{"formula": "Ru diffusion along the Σ9 (114)[1-10] symmetric tilt grain boundary in bcc Mo", "xc": "PBEsol", "remark": "the same calculation in r2SCAN missed its lab check", "segregation energy from its most stable site in bulk Mo (negative if bound) [eV]": -1.12}